At the r²SCAN+rVV10 level, IrLiP [P4/nmm, tetragonal] shows a formation energy per atom of -0.66 eV/atom.